r²SCAN ΔSCF on r²SCAN+rVV10 geometries gives a surface Ti atom (bonded to 8 Si, and to C of the adsorbate; level with the adsorbate-free surface's top heavy atom; one of 2 alike) beside intact adsorbed C2H4 on pristine (001) facet of C54-type TiSi2 (coverage = 0.64/nm2) (remark: its lab check passed, but had no case like this; the thin slab distorts; the surface is metastable, as it has a lower form; its calibration, in a metal, may not carry over) a Ti 2p3/2 core-level binding energy (CLBE, Fermi-level reference, aligned to one measured peak) of 453.75 eV.
DD-RSH-CAM predicts that Sr-site Y in tausonite (strontium titanium oxide) (remark: this method missed its lab check) has a (+1/0) defect level above the top of the valence band of 3.98 eV and a donor ionization energy (+1/0) of 0.29 eV.
scalar-relativistic LDA gives a two-atom system of uncharged Mg and Cl in free space (lowest electronic state found, head-on collision, vs. center-of-mass energy) (remark: not checked against measurements) a minimum interatomic separation R_min in a collision at 1000 eV of 0.398 angstrom and a minimum interatomic separation R_min in a collision at 3000 eV of 0.2413 angstrom.
transition-state theory on r²SCAN+rVV10 predicts that the reaction O-H* + Ru(tmm)(CO)3 → O-Ru(CO)3(tmm·H)* (Ru(tmm)(CO)3 = tricarbonyl(trimethylenemethane)ruthenium) at a full inhibitor layer of benzoic acid (bound by PhCOOH + OH* → C7H5O2* + H2O; 0.7 per nm²) on methylated amorphous SiO2 (a model of SiOCH), with 2.8 Si-CH3 and 1.4 OH per nm² (1.45 nm² cell, gas at 10 Pa) (remark: not checked against measurements; one patch of a glass that a learned potential made; the product can fall back, so it assumes a further step that takes 1 s; the slab may have a lower form; with estimated vibrations) has a log10 of the site-normalized net reaction rate in s⁻¹ at 150 °C, with competing channels neglected of -19.7, a log10 of the site-normalized net reaction rate in s⁻¹ at 250 °C, with competing channels neglected of -18.6 and a log10 of the site-normalized net reaction rate in s⁻¹ at 350 °C, with competing channels neglected of -17.8.